Simulation summary

crystal, space group, system, theory, result
In2O7Ti2, "Fd-3m, no. 227", -, r²SCAN, atomic volume 11 A^3/atom
Li6N6PuZr2, "P-31m, no. 162", -, r²SCAN, formation enthalpy -1.2 eV atom⁻¹
Cu2HgSe2SnTe2, "C2, no. 5", -, "the study of doping limits (r2SCAN+rVV10, against HSE06's band edges)", "n-type Fermi-level pinning position below the conduction band edge -0.02 eV; Fermi-level limit for hole doping, measured upward from the top of the valence band -0.05 eV"
GeSi9, P-4, -, r²SCAN, atomic volume 20 A^3/atom
Cu2Mg8S9, P-31m, -, r2SCAN+rVV10, atomic volume 17 A^3/atom
CMoOs, "Pnnm, no. 58", dilute limit of Cu doping, r²SCAN, enthalpy of solution of Cu 2.22 eV; heat of solution of copper at its solubility limit 2.22 eV; Cu solute misfit volume ΔV -1.5 Å3; solution enthalpy difference (at saturation minus from the element) 0.00 eV
CaHfO8Ta2, "P2, no. 3", -, PBE0, atomic volume 12 A^3/atom
Zr7As8, Fm-3m, -, r²SCAN, magnetic moment per atom 0.0 μB per atom
Al3AsO19Y8(011) surface, "P2_1, no. 4", -, r²SCAN, specific surface energy 1.2 J m⁻²
PbPtTl, "P4/nmm, no. 129", -, r2SCAN+rVV10, shear modulus 22 GPa; elastic modulus 60 GPa
Zr3B4C, R-3m, (01-15) surface, r²SCAN, specific surface energy 2.8 J m⁻²
CuRbS3Zr(001) surface, "P2_1/m, no. 11", -, r²SCAN, ionisation energy 1.4 eV